First-principles data

DFT-PBE gives a (001) film of CuAuSn (thickness ~13 Å, Sb replacing the outermost Sn atoms) a N(E) within ~0.2 eV of EF of 0.406 states/eV per atom.
DFT (LDA) gives MnS2 (001) [Fd-3m] (9.3 Å thick) a N(E) within ~0.2 eV of EF of 0.411 states/eV per atom, a spin polarization around the Fermi energy of 2.64 % and a maximum local spin moment of 3.006 μB.
DFT-PBEsol predicts that BeOs2Si (110) [Fm-3m] (8.1 Å thick) has a N(E) within ~0.2 eV of EF of 0.733 states/eV per atom.
DFT (LDA) predicts that ordered W0.5Mo0.5N (100) [Pnnm] (7.3 Å thick) has a N(E) within ~0.2 eV of EF of 0.419 states/eV per atom.
optB86b-vdW predicts that B2 ScCu (110) [Pm-3m] (9.2 Å thick) has a N(E) within ~0.2 eV of EF of 0.995 states/eV per atom.
DFT (LDA) gives a sheet of CrMnP2S6 [C2] (layer count 1) a N(E) within ~0.2 eV of EF of 0.267 states/eV per atom, a spin polarization around the Fermi energy of -42.62 % and a maximum local spin moment of 4.270 μB.
LDA (VWN) gives a sheet of Janus PtSSe [P3m1] (4 layers) (remark: doubtful) a N(E) within ~0.2 eV of EF of 0.165 states/eV per atom.
r2SCAN+rVV10 predicts that Ge3C (10-10) [P6_3mc] (15.6 Å thick) has a N(E) within ~0.2 eV of EF of 0.178 states/eV per atom.
rev-vdW-DF2 predicts that LiPdGa2 (110) [Fm-3m] (4.4 Å thick) has a N(E) within ~0.2 eV of EF of 0.350 states/eV per atom.
DFT-PBE gives CeFe2Si2 [I4/mmm] a N(E) within ~0.2 eV of EF of 1.303 states/eV per atom.